First-principles data

Within DFT-HSE06, AgCu3In (space group P-1) is found to have a N(E) within ~0.4 eV of E_F of 0.234 states/eV per atom.
A neutral Cu-on-Pd antisite in Pd2CuIn4 (space group R-3m) (28-atom cell) was studied in DFT-r2SCAN, where its N(E) within ~0.4 eV of E_F equals 0.407 states/eV per atom.
Hf substituting for Ti in Zr2TiGa2 (space group C2/m) (1 in 7) was studied in DFT-HSE06, where its N(E) within ~0.4 eV of E_F equals 0.622 states/eV per atom.
Mn (space group P63/mmc) was studied in DFT-HSE06, where its N(E) within ~0.4 eV of E_F equals 0.810 states/eV per atom.
A neutral nitrogen interstitial in tetragonal TaNb2Ir (space group P42/mmc) (supercell of 32 atoms) was studied in r²SCAN+D3(BJ) (remark: doubtful: this method may have relaxed the cell to another structure than the given one), where its N(E) within ~0.4 eV of E_F equals 0.580 states/eV per atom.
Within DFT-PBEsol, a neutral vacancy on the platinum sublattice in tetragonal ScPtPd6 (space group P4/mmm) (supercell of 32 atoms) is found to have a N(E) within ~0.4 eV of E_F of 1.114 states/eV per atom.
tetragonal Mg4Ag5Bi (space group P4/mmm) was studied in DFT-r2SCAN (remark: doubtful), where its N(E) within ~0.4 eV of E_F equals 0.252 states/eV per atom.
A neutral vacancy on the silicon sublattice in orthorhombic Hf2NbSiC4 (space group Pmc21) (supercell of 32 atoms) was studied in DFT-r2SCAN, where its N(E) within ~0.4 eV of E_F equals 0.218 states/eV per atom.
A neutral vacancy on the palladium sublattice (site 2 of 4) in tetragonal YNb2Pd9 (space group P4/mmm) (supercell of 24 atoms) was studied in DFT-HSE06, where its N(E) within ~0.4 eV of E_F equals 0.481 states/eV per atom.
Within DFT-PBEsol, tetragonal HfV2H4 (space group I41/a) is found to have a N(E) within ~0.4 eV of E_F of 0.494 states/eV per atom.
tetragonal HfTi5Zr2O2 (space group I4/mmm) was studied in DFT-r2SCAN, where its N(E) within ~0.4 eV of E_F equals 0.811 states/eV per atom and its energy relative to the composition-weighted average of Hf3ZrO and Ti3ZrO in their Pm-3m forms equals 11.28 meV per atom.
rhombohedral Ag4Cu3 (space group R3m) was studied in DFT-PBEsol, where its N(E) within ~0.4 eV of E_F equals 0.269 states/eV per atom.
Within DFT-r2SCAN, a neutral Pd vacancy in Zr4PdAg (space group P4/mmm) (24-atom cell) is found to have a N(E) within ~0.4 eV of E_F of 0.663 states/eV per atom.
Within DFT-r2SCAN, a substitutional lithium impurity at the magnesium site (14-fold site) in tetragonal BaMg6Sn2 (space group P4/mmm) (1 out of 24) is found to have a N(E) within ~0.4 eV of E_F of 0.294 states/eV per atom.
Within DFT-PBEsol, a substitutional niobium impurity at the tantalum site in trigonal TaMoSi2C4 (space group P3m1) (1 out of 4) is found to have a N(E) within ~0.4 eV of E_F of 0.367 states/eV per atom.
Within DFT-r2SCAN, a neutral native silver interstitial in trigonal Ag2CuAl9 (space group P-3) (supercell of 36 atoms) is found to have a N(E) within ~0.4 eV of E_F of 0.327 states/eV per atom.
Within rVV10, a neutral native titanium interstitial in trigonal HfTi4S10 (space group P-3m1) (supercell of 60 atoms) is found to have a N(E) within ~0.4 eV of E_F of 0.389 states/eV per atom.
Within BEEF-vdW, a neutral vacancy on the arsenic sublattice in orthorhombic Sc7As2Te2 (space group Imm2) (supercell of 33 atoms) (remark: doubtful: the average over energy may be far from the value at the Fermi level itself, and can even change the other way) is found to have a N(E) within ~0.4 eV of E_F of 1.096 states/eV per atom.
Within BEEF-vdW, a neutral W vacancy in Nb6WRh (space group I4/mmm) (32-atom cell) is found to have a N(E) within ~0.4 eV of E_F of 0.914 states/eV per atom.
A substitutional gold impurity at the copper site in cubic NiCuAl2 (space group Fm-3m) (1 out of 8) was studied in BLYP, where its N(E) within ~0.4 eV of E_F equals 0.237 states/eV per atom.
1T-TaS2 was studied in optB86b-vdW, where its N(E) within ~0.4 eV of E_F equals 0.458 states/eV per atom.
Within DFT (LDA), hexagonal Mg15Si (space group P-6m2) is found to have a N(E) within ~0.4 eV of E_F of 0.402 states/eV per atom.
Within DFT-HSE06, a neutral Sn vacancy in Sr2SnGe2 (space group P4/mbm) (30-atom cell) is found to have a N(E) within ~0.4 eV of E_F of 0.413 states/eV per atom.
hexagonal Ti6GaSi (space group P-6m2) was studied in DFT-PBEsol, where its N(E) within ~0.4 eV of E_F equals 0.973 states/eV per atom.